Computed values

When Ba3SrO8 (Immm) is calculated with hybrid DFT (HSE06), the mean bond length at the Sr site for 10-fold coordination is 2.684 Å.